At the a learned potential, quasi-harmonic to first order, on a structure that the potential relaxed and DFT didn't level, ScCo2Si2 [I4/mmm] shows a thermal expansion coefficient along the c axis at 300 K from a machine-learned potential of 6.3 ppm/K.